According to sX-LDA, Ga3AlAsSb3 [Cm] has a mean atomic volume of 26.3 Å3/atom. At the HSE06 hybrid DFT level, Pd3In2Ge [P6/mmm, #191] shows a mean atomic volume of 19.6 Å3/atom. At the PBE0-1/3 level, CsGaSbH [P3m1, #156] shows a mean atomic volume of 28.3 Å3/atom. According to EAM (force field), Ni7Al [I4/mmm] (+1.5% biaxial strain in the (100) plane) has a mean atomic volume of 11.0 Å3/atom.